Li₂BaPbO₄ in C2/m | DFT (r2SCAN) | volumetric mass density 6.32 g/cm³ | energy relative to competing phases 122 meV per atom | cohesive energy per atom 4.23 eV/atom
Hf₂ZrGeO₈ in I-42m | DFT (r2SCAN) | volumetric mass density 8.27 g/cm³ | energy relative to competing phases 13 meV per atom | cohesive energy per atom 7.04 eV/atom
KO₂ in C2/c | DFT (r2SCAN) | volumetric mass density 2.05 g/cm³ | energy relative to competing phases 56 meV per atom | cohesive energy per atom 3.07 eV/atom; vs experiment: KO2 (I4/mmm): density 2.1 g/cm³
Mn4Co11Ge5 in R-3m | DFT (r2SCAN) | volumetric mass density 8.87 g/cm³ | energy relative to competing phases 3 meV per atom | cohesive energy per atom 4.44 eV/atom | N(EF) 0.37 per eV per atom
Sc₄OsCl₅ in C2/m | DFT (r2SCAN) | volumetric mass density 3.90 g/cm³ | energy relative to competing phases 111 meV per atom | cohesive energy per atom 4.80 eV/atom | N(EF) 0.41 per eV per atom
beta-Ag2Te in P21/c, no spin | r2SCAN+rVV10 | volumetric mass density 8.22 g/cm³ | cohesive energy per atom 2.99 eV/atom | N(EF) 0.005 per eV per atom; vs experiment: Ag2Te (P21/c): cohesive energy 2.82 eV per atom (heats of formation); Ag2Te (hessite, P21/c): density 8.5 g/cm³
CeIr₂BeSi in P4/nmm | DFT-PBE | volumetric mass density 11.45 g/cm³ | energy relative to competing phases 6 meV per atom | cohesive energy per atom 6.31 eV/atom | N(EF) 1.00 per eV per atom
MnFeMoO6 in I212121 | DFT-PBE | volumetric mass density 1.48 g/cm³ | energy relative to competing phases 105 meV per atom | cohesive energy per atom 5.36 eV/atom
V₂F₅ in C2/c | r2SCAN+rVV10 | volumetric mass density 3.97 g/cm³ | energy relative to competing phases -3 meV per atom | cohesive energy per atom 5.24 eV/atom | N(EF) 0.55 per eV per atom
LiVO2 in P-1 | r2SCAN+U | volumetric mass density 4.09 g/cm³ | energy relative to competing phases 27 meV per atom; vs experiment: LiVO2 (R-3m): density 4.4 g/cm³
Ca₄Mn₃SnO₁₂ in P2₁/m | r2SCAN+U | volumetric mass density 4.85 g/cm³
W | DFT-PBE | volumetric mass density 18.92 g/cm³ | energy relative to competing phases -1 meV per atom | cohesive energy per atom 8.40 eV/atom | N(EF) 0.43 per eV per atom; vs experiment: density 19.3 g/cm³ (bulk), cohesive energy 8.8 eV per atom (sublimation energy)
Ti₂NiCu in Pmmn | DFT-PBE | volumetric mass density 6.47 g/cm³ | energy relative to competing phases 51 meV per atom | cohesive energy per atom 4.94 eV/atom | N(EF) 1.09 per eV per atom
alpha-Sr₂VO₄ in I4/mmm | r2SCAN+U | volumetric mass density 5.14 g/cm³ | energy relative to competing phases -20 meV per atom
NaLi2Bi in Fm-3m | DFT (r2SCAN) | volumetric mass density 4.85 g/cm³ | energy relative to competing phases -9 meV per atom | cohesive energy per atom 2.23 eV/atom
CrI₂ in Immm | r2SCAN+rVV10 | volumetric mass density 4.38 g/cm³ | energy relative to competing phases 104 meV per atom | cohesive energy per atom 2.71 eV/atom; vs experiment: CrI2 (phase not stated): density 5.196 g/cm³, cohesive energy 2.65 eV per atom (heats of formation)
KTiCuAs₂ in I-4m2 | r2SCAN+rVV10 | volumetric mass density 4.46 g/cm³ | energy relative to competing phases -73 meV per atom | cohesive energy per atom 3.96 eV/atom
Hg₃S₂F₂ in I2₁3 | r2SCAN+rVV10 | volumetric mass density 8.83 g/cm³ | energy relative to competing phases -62 meV per atom | cohesive energy per atom 2.37 eV/atom; vs experiment: density 8.68 g/cm³ (cubic, calculated from lattice parameter, X-ray density)
CsIr₂Ga₂ in I4/mmm | DFT (r2SCAN) | volumetric mass density 10.54 g/cm³ | cohesive energy per atom 4.05 eV/atom | N(EF) 0.39 per eV per atom
CaPtPb in Pnma | DFT (r2SCAN) | volumetric mass density 10.38 g/cm³ | energy relative to competing phases -38 meV per atom | cohesive energy per atom 4.33 eV/atom | N(EF) 0.49 per eV per atom
TaOsSb in F-43m | rev-vdW-DF2 | volumetric mass density 13.72 g/cm³ | energy relative to competing phases 10 meV per atom
Fe2VSi in Fm-3m | DFT (r2SCAN) | volumetric mass density 7.11 g/cm³ | energy relative to competing phases -22 meV per atom | cohesive energy per atom 5.03 eV/atom | N(EF) 0.36 per eV per atom
LaCoSi in I41md | DFT-PBE | volumetric mass density 6.19 g/cm³ | energy relative to competing phases 120 meV per atom | cohesive energy per atom 5.17 eV/atom | N(EF) 0.77 per eV per atom
Na₂LiNbO₄ in C222₁ | DFT (r2SCAN) | volumetric mass density 3.04 g/cm³ | energy relative to competing phases 54 meV per atom | cohesive energy per atom 5.14 eV/atom
NdMg₇ in P4/mmm | DFT-PBE | volumetric mass density 2.65 g/cm³ | N(EF) 0.49 per eV per atom
Ag₃Sb in P4/mmm | DFT (r2SCAN) | volumetric mass density 9.16 g/cm³ | cohesive energy per atom 2.71 eV/atom | N(EF) 0.349 per eV per atom; vs experiment: Ag3Sb (dyscrasite): density 9.74 g/cm³ (natural mineral)
Sr₂CoTcO₆ in P-1 | r2SCAN+U | volumetric mass density 5.83 g/cm³
chalcopyrite LiGaTe₂ | DFT (r2SCAN) | volumetric mass density 4.58 g/cm³ | energy relative to competing phases -30 meV per atom | cohesive energy per atom 2.98 eV/atom
Ru₂VGa in Fm-3m | DFT (r2SCAN) | volumetric mass density 10.06 g/cm³ | cohesive energy per atom 5.58 eV/atom | N(EF) 0.13 per eV per atom
BaCoSiO₄ in Cc | r2SCAN+U | volumetric mass density 4.55 g/cm³ | energy relative to competing phases 2 meV per atom
Tm(OH)₃ in Cc | optB86b-vdW | volumetric mass density 5.61 g/cm³; vs experiment: Tm(OH)3 (P63/m): density 6.28 g/cm³
cubic TlCrF₃ | DFT (r2SCAN) | volumetric mass density 7.08 g/cm³ | energy relative to competing phases 88 meV per atom | cohesive energy per atom 4.04 eV/atom | N(EF) 0.22 per eV per atom